Simulation summary

Within r²SCAN, La4Zr3O12 (space group P-1) is found to have a shortest Zr–O distance of 2.08 Å and a shortest La–O distance of 2.31 Å.

Fe2AuAl (space group I4/mmm) was studied in r²SCAN, where its shortest Au–Al distance equals 2.59 Å and its Fe–Fe nearest-neighbor distance equals 2.59 Å.